Simulation summary

Ag2CdGeS4 (Pna2_1) by SG4 (remark: doubtful: it includes the strain energy of another functional's geometry) -> E_f -0.29 eV per atom
Ta8Rh2GaSn (P422) by optB88-vdW (remark: doubtful: it includes the strain energy of another functional's geometry) -> E_f -0.09 eV per atom
Ta2NbW3Mo6 (Immm) by hybrid DFT (HSE06) (remark: doubtful: it includes the strain energy of another functional's geometry) -> E_f -0.14 eV per atom
SrBeAsH (P3m1) by SevenNet-0 (machine-learned potential) -> E_f -0.76 eV per atom
V8Ga4BC3 (R3m) by DFT (r2SCAN) -> E_f -0.55 eV per atom
Cu2In2S3Te (C2) by TPSS (remark: doubtful: it includes the strain energy of another functional's geometry) -> E_f -0.35 eV per atom
MgAlNO (Pca21) by hybrid DFT (HSE06) -> E_f -2.08 eV per atom
Sn5Si4Ge (Cm) by optB88-vdW (remark: doubtful: it includes the strain energy of another functional's geometry) -> E_f 0.15 eV per atom
TiSn2S6 (P-31m) by DFT (LDA) (remark: doubtful: it relaxed to a cell whose proportions differ from the given one's by over 8%) -> E_f -0.82 eV per atom
KAsSeO6 (P312) by hybrid DFT (HSE06) -> E_f -1.13 eV per atom
Ba2Mg6Si2Ge (Amm2) by DFT-PBEsol -> E_f -0.29 eV per atom
Cu3Si2 (R-3m) by MACE-MPA-0 (machine-learned potential) -> E_f 0.09 eV per atom
In2PAs (Pmn21) by DFT (LDA) (remark: doubtful: it includes the strain energy of another functional's geometry) -> E_f -0.21 eV per atom
InGa2Sn (P4/nmm) by hybrid DFT (HSE06) (remark: doubtful: it includes the strain energy of another functional's geometry) -> E_f 0.11 eV per atom
Sb6Se6Te2S (Cm) by rev-vdW-DF2 -> E_f -0.25 eV per atom
Ti3Pd2PtIn3 (P-62m) by BEEF-vdW -> E_f -0.39 eV per atom